{"compound": "ScHfAl4", "space_group": "F-43m", "method": "PET-OMat-S (machine-learned potential)", "formation enthalpy [eV/atom]": -0.46}
{"compound": "TaMn4Ru", "space_group": "F-43m", "system": "-1% biaxial strain in the (111) plane", "method": "r2SCAN meta-GGA", "DOS near E_F (about ±0.2 eV) [states/eV per atom]": 0.870, "energy relative to the unstrained structure [meV/atom]": 3.986, "average in-plane stress (tensile positive) [GPa]": -5.355}
{"compound": "Cs6OTe2", "space_group": "P-3m1", "method": "r2SCAN meta-GGA", "remark": "without LO-TO splitting", "maximum zone-center phonon frequency (no LO-TO splitting) [cm^-1]": 219}
{"compound": "HgPtCl6", "space_group": "C2/m", "method": "MACE-MPA-0+D3(BJ) (machine-learned potential)", "formation enthalpy [eV/atom]": -0.65}
{"compound": "Mo2Si", "space_group": "I4/mcm", "method": "r2SCAN+SOC", "cell volume per atom [A^3/atom]": 14.4}
{"compound": "Ag2ZnSnS2Se2", "space_group": "Fmm2", "method": "DFT (PBEsol)", "cell volume per atom [A^3/atom]": 23.9}
{"compound": "L12 TiPd3", "space_group": "Pm-3m", "system": "+0.75% biaxial strain in the (111) plane", "method": "AM05", "average Fermi velocity [10⁵ m/s]": 1.942}
{"compound": "CaZnN", "space_group": "P4_2/mmc", "method": "DFT (PBEsol)", "K_0 [GPa]": 79}
{"compound": "Li2H6PtO6", "space_group": "P-3", "system": "-1.5% biaxial strain in the (0001) plane", "method": "HSE06+D3", "calculated energy band gap [eV]": 4.61}
{"compound": "MgAg2SnTe4", "space_group": "I-4", "system": "-1.2% uniaxial strain along [100]", "method": "DFT (PBEsol)", "calculated smallest valence-to-conduction band gap at the same k-point [eV]": 0.215}
{"compound": "ScSbO4", "space_group": "C2/m", "method": "optB88-vdW", "remark": "doubtful: it includes the strain energy of another functional's geometry", "formation enthalpy [eV/atom]": -2.49}
{"compound": "ScCu4In", "space_group": "F-43m", "system": "+0.8% uniaxial strain along [001]", "method": "BLYP", "DOS near E_F (about ±0.2 eV) [states/eV per atom]": 0.147, "energy relative to the unstrained structure [meV/atom]": 0.280, "longitudinal stress in uniaxial tension (+) or compression (−) [GPa]": 0.744}
{"compound": "ordered InP0.75As0.25", "space_group": "P-43m", "method": "PET-OMat-S+D3(BJ) (machine-learned potential)", "cell volume per atom [A^3/atom]": 26.3}
{"compound": "Cd2Ge2AsP3", "space_group": "C2", "system": "+1% uniaxial strain along [100]", "method": "HSE06 hybrid DFT", "length of lattice vector a [angstrom]": 12.49, "length of lattice vector b [angstrom]": 5.771, "unit cell dimension c [angstrom]": 5.829, "volumetric mass density [g/cm³]": 4.801, "mean NN distance [angstrom]": 2.410, "minimum distance from As to its nearest neighbors [angstrom]": 2.430}
{"compound": "Ba3Ga2O6", "space_group": "I4/mmm", "method": "HSE06 hybrid DFT", "remark": "doubtful: it includes the strain energy of another functional's geometry", "formation enthalpy [eV/atom]": -2.36}
{"compound": "LaScCu2O2Te2", "space_group": "P4mm", "method": "MACE-MPA-0 (machine-learned potential)", "remark": "without LO-TO splitting", "maximum zone-center phonon frequency (no LO-TO splitting) [cm^-1]": 427}